Computed values

cubic tungsten(VI) oxide, +0.5% biaxial strain in the (001) plane by GGA-PBE => lowest zone-center optical phonon frequency (negative if imaginary) -303.7 1/cm
MgScGaO4 (R3m), +1.5% biaxial strain in the (0001) plane by GGA-PBEsol => cell volume per atom 11.4 Å^3/atom
Fe4CoPt2Ni (Cm) by PET-OMat-S (machine-learned potential) => cell volume per atom 12.7 Å^3/atom
SnSi2CGe2 (P3m1), +1% biaxial strain in the (0001) plane by r²SCAN => ΔE vs. the undeformed cell 2.709 meV atom⁻¹, ⟨σ_∥⟩ (tension positive) 2.186 GPa
B4PN3 (P-43m) by GFN1-xTB (tight binding) => cell volume per atom 7.4 Å^3/atom
MoCrC2Se2 (P2/m) by GGA-PBEsol => ρ_calc 6.409 g/cm^3, average nearest-neighbour interatomic distance 2.087 Å, unit-cell edge length a 5.020 Å, b 3.041 Å, lattice parameter c 5.819 Å, β angle of the conventional unit cell 105.8 °
AlW (P3m1) by GGA-PBEsol => formation energy from the elements 0.14 eV/atom
Si2CGe (R3m) by GGA-PBE => unit-cell edge length a 3.459 Å, lattice parameter c 17.95 Å, ρ_calc 3.772 g/cm^3, average nearest-neighbour interatomic distance 2.050 Å, smallest first-neighbour distance of silicon 1.918 Å, first-shell Si bond distance (max.) 2.068 Å
Zn2SeTe (Pm) by r²SCAN => cell volume per atom 25.5 Å^3/atom
HfZr2SiO8 (Pmm2) by RPBE => m_e* 0.41 m_e
ZrHfS4 (R-3m) by GGA-PBE (remark: doubtful: it includes the strain energy of another functional's geometry) => formation energy from the elements -1.34 eV/atom
SnGe (Imm2), +1.2% biaxial strain in the (100) plane by PET-MAD-S 1.6 (machine-learned potential) => cell volume per atom 29.5 Å^3/atom
tantala (Ta2O5) (I4/mmm) by r²SCAN => relative total energy (Cmmm phase taken as zero) 162.9 meV atom⁻¹
LaAgV2O6 (P4/mmm) by SCAN => total magnetic moment per atom 0.20 μ_B/atom
BaSnO2S (P4/mmm) by GGA-PBE (remark: doubtful) => average DOS within approximately ±0.2 eV of the Fermi level 0.092 states/eV per atom
Na4H3F (P4/mmm), +2.25% shear strain between [110] and [001] by PBEsol0 => calculated minimum direct band gap 6.532 eV
cubic cesium tin bromide (Pm-3m), -0.5% biaxial strain in the (110) plane by LDA => cell volume per atom 37.1 Å^3/atom
MnP-type nickel monosilicide (Pnma) by PW91 => average DOS within approximately ±0.4 eV of the Fermi level 0.291 states/eV per atom
Al2PSb (R3m), -1.5% biaxial strain in the (10-10) plane by GGA-PBEsol => cell volume per atom 24.1 Å^3/atom
La2GaScO6 (P4/mmm) by LDA => calculated E_g 2.81 eV
L12 InPt3 (Pm-3m) by revPBE => single-crystal elastic constant C44 82.70 GPa, Poisson's ratio ν_H in the Hill approximation 0.349, longitudinal sound velocity v_l (polycrystalline) 3.960 km/s, transverse elastic wave velocity in the polycrystal 1.906 km/s, Debye temperature Θ_D from the average sound velocity 248.3 K; vs expt.: Debye temperature 272 K (Cu3Au type, calorimetric, extrapolated to 0 K)
La3Ta2N3O4 (I-4m2) by r²SCAN => ρ_calc 8.660 g/cm^3, average nearest-neighbour interatomic distance 2.174 Å, unit-cell edge length a 4.043 Å, lattice parameter c 20.75 Å, average Ta-site bond length (5 nearest neighbors) 2.019 Å
SrCaO2 (R-3m), +1.2% uniaxial strain along [0001] by GGA-PBE => hole effective mass (harmonic mean over directions) 0.857 m_e, ΔE vs. the undeformed cell 1.135 meV atom⁻¹, applied uniaxial stress (σ > 0 for tension) 1.917 GPa
La2FeAlO6 (P4/mmm) by r²SCAN => average DOS within approximately ±0.2 eV of the Fermi level 0.098 states/eV per atom, spin polarization near the Fermi level -42.96 %